Computed values

Q: What does r2SCAN give for Hf3CdN in Pm-3m?
A: The energy of the cheapest swap of two unlike atoms is 1.52 eV.

Task: estimate the HSE06 result for MgHg2Se3 in Imm2.
Answer: energy of the cheapest swap of two unlike atoms -0.01 eV